DFT results

At the r2SCAN meta-GGA level, Sc2Nb2AlC2Cl (P63/mmc, no. 194) shows a density ρ of 5.04 g/cm3, an E_compound − E_competing phases of 45 meV per atom, a cohesive energy of 6.11 eV atom⁻¹ and a D(EF) of 0.20 per eV per atom.
According to r2SCAN meta-GGA, YNiGa3Ge (I4mm, no. 107) has a density ρ of 6.86 g/cm3, an E_compound − E_competing phases of 24 meV per atom, a cohesive energy of 4.06 eV atom⁻¹ and a D(EF) of 0.36 per eV per atom.
According to r2SCAN meta-GGA, ScHfAu4 (Cmmm) has a mean atomic volume of 18.2 Å3/atom.
According to r2SCAN meta-GGA, a neutral O vacancy in Sn3Nb7O20 (C2/c) (O-rich) has an E_f of 4.92 eV.
At the r2SCAN+rVV10 level, K2Cd3Te4 (C2/c, no. 15) shows a G-modulus of 9 GPa and a Young modulus of 23 GPa.
According to the study of a defect (r2SCAN, against HSE06's band edges), a H interstitial in CuHgTeBr (Pmma, no. 51) has a defect formation energy (DFE) with EF at the center of the band gap, under defect-favoring growth conditions of 1.51 eV.
According to GGA-PBEsol, a (101)-oriented surface of Ti5TaAlSnO (Pmn21, no. 31) has a surface energy of 1.86 J/m².
According to r2SCAN meta-GGA, dilute-limit O incorporation in Sc3TiC2 (R-3m, no. 166) has an enthalpy of solution of O substituting for C of -7.03 eV, a solution energy of O on the C site at saturation of -0.19 eV and a volume change per O atom substituting for C of -6.5 Å^3.
According to DD-r2SCANH, Be2BPN4 (I-42m, no. 121) has an excess of the smallest direct bandgap over the fundamental bandgap at the DD-r2SCANH level of 0.00 eV.
At the r2SCAN meta-GGA level, HfNb4Si2Sb (I4/mcm, no. 140) shows a density ρ of 8.64 g/cm3, an E_compound − E_competing phases of 23 meV per atom, a cohesive energy of 6.14 eV atom⁻¹ and a D(EF) of 0.44 per eV per atom.
At the r2SCAN meta-GGA level, Al2Ti3O2N4 (R-3m, no. 166) shows a density ρ of 4.23 g/cm3, an E_compound − E_competing phases of 129 meV per atom, a cohesive energy of 6.34 eV atom⁻¹ and a D(EF) of 0.25 per eV per atom.
At the r2SCAN meta-GGA level, a neutral missing O atom in La4Ti3O12 (R-3, no. 148) (O-rich regime) shows an E_f of 6.06 eV.